Simulation summary

Sn3SiC (Ima2) / PET-OMAD-S (machine-learned potential) / heat of formation: 0.36 eV atom⁻¹